formula; symmetry; case; theory; remark; highest phonon wavenumber at q = 0 (without LO–TO splitting) [cm-1]
GaIn2N2Sb; P3m1; -; PET-OMAD-S (machine-learned potential); without LO-TO splitting; 662
FeHfNO; R3m; -; MACE-MPA-0 (machine-learned potential); without LO-TO splitting; 511
epsilon-Fe; -; +1% biaxial strain in the (0001) plane; MEAM (force field); without LO-TO splitting; 258
stannite-type ZnCu2GeTe4; -; +1.5% uniaxial strain along [001]; DFT-PBEsol; without LO-TO splitting; 220
CsCl-type CsH; Pm-3m; -; DFT-PBEsol; without LO-TO splitting; 366
Al4TeSe2S; -; sheet, +4% uniaxial strain in its plane, at right angles to a shortest lattice vector; PET-OMAD-S+D3(BJ) (machine-learned potential); without LO-TO splitting; 450
Bi2Zn3; Pn-3m; -; SevenNet-l3i5 (machine-learned potential); without LO-TO splitting; 103
CrCl3; -; 2D sheet, +2% biaxial strain in its plane; DFT-PBEsol; without LO-TO splitting; 370
ordered Ge0.5Si0.5C; P-6m2; -1% uniaxial strain along [0001]; PBEsol+D3(BJ)-ATM; without LO-TO splitting; 938
HfWO5; Pmn21; -; DFT-PBEsol; without LO-TO splitting; 972
Pt2AgCu; Fm-3m; -; EAM (force field); without LO-TO splitting; 167
1T-TiTe2; -; -; MACE-MPA-0 (machine-learned potential); without LO-TO splitting; 243